First-principles data

Q: What does r2SCAN+rVV10 give for Rb4Pu3SbTe8 [R-3m]?
A: The mean energy of the filled antimony 5s states measured from the valence band edge is -8.41 eV, the number of electrons in occupied 5p states per Sb atom is 2.5, the number of electrons in occupied 5s states per Te atom is 1.7, the mean energy of the filled tellurium 5s states measured from the valence band edge is -10.27 eV, the number of electrons in occupied 5p states per Te atom is 4.6 and the mean energy of the filled tellurium 5p states measured from the valence band edge is -1.79 eV.

Q: What does r2SCAN+rVV10 give for lutetium manganese indium selenide (LuMnInSe3) [Cmcm]?
A: The mean energy of the filled indium 5s states measured from the valence band edge is -3.10 eV, the number of electrons in occupied 5p states per In atom is 1.0, the number of electrons in occupied 4p states per Se atom is 4.7 and the mean energy of the filled selenium 4p states measured from the valence band edge is -2.70 eV.